DFT results

Calculations on AlMo₃ (space group #71) with EAM (force field) yield a B_0 of 168 GPa.

With GFN1-xTB (tight binding), we obtain for Pb₄ZnSeTe₄ (space group #139) a B_0 of 82 GPa.